Computed values

- tetragonal Sr2Au3Ga4Al (P-4m2, No. 115): DFT (r2SCAN) average Sr Bader charge 1.41 e, average Au Bader charge -1.22 e, average Ga Bader charge -0.03 e, average Al Bader charge 0.96 e
- triclinic Mn5Cr(PO4)6 (P1, No. 1): r²SCAN+U average Mn Bader charge 1.91 e, average Cr Bader charge 2.02 e, average P Bader charge 3.90 e, average O Bader charge -1.46 e
- orthorhombic MnCoPt3 (Cmcm, No. 63): DFT (r2SCAN) average Mn Bader charge 1.02 e, average Co Bader charge 0.55 e, average Pt Bader charge -0.52 e
- tetragonal disodium hexafluoroiridate (Na2IrF6) (P4_2/mnm, No. 136): DFT (r2SCAN) average Na Bader charge 0.91 e, average Ir Bader charge 2.18 e, average F Bader charge -0.67 e
- monoclinic Cr2TaTe6 (C2/m, No. 12): r²SCAN+rVV10 average Cr Bader charge 0.95 e, average Ta Bader charge 1.42 e, average Te Bader charge -0.55 e
- triclinic C13H7ClN2O2 (P-1, No. 2): r²SCAN+rVV10 average C Bader charge 0.34 e, average H Bader charge 0.10 e, average O Bader charge -1.20 e, average N Bader charge -1.28 e, average Cl Bader charge -0.24 e
- tetragonal SrLa2ZnO5 (I4/mcm, No. 140): DFT (r2SCAN) average Sr Bader charge 1.63 e, average La Bader charge 2.06 e, average Zn Bader charge 1.20 e, average O Bader charge -1.39 e
- Y2Pd3Ag2 (C2/m): DFT (r2SCAN) average Y Bader charge 1.69 e, average Pd Bader charge -0.72 e, average Ag Bader charge -0.61 e
- monoclinic Ag7Se3S (Cm, No. 8): DFT (r2SCAN) average Ag Bader charge 0.33 e, average Se Bader charge -0.56 e, average S Bader charge -0.64 e
- triclinic C22H28Br2N4O2PtS2 (P-1, No. 2): r²SCAN+rVV10 average Br Bader charge -0.43 e
- monoclinic SrPtSn (C2/m, No. 12): DFT (r2SCAN) average Sr Bader charge 1.41 e, average Pt Bader charge -1.31 e, average Sn Bader charge -0.10 e
- Y3Rh2Pt (P4/mmm): DFT (r2SCAN) average Y Bader charge 1.66 e, average Rh Bader charge -1.63 e, average Pt Bader charge -1.72 e